Simulation summary

compound  system  theory  VBM depth below vacuum [eV]
Sr$_2$ZnO$_2$I$_2$  N substituting for O in a sheet, 1 of 8 replaced  r2SCAN meta-GGA  5.22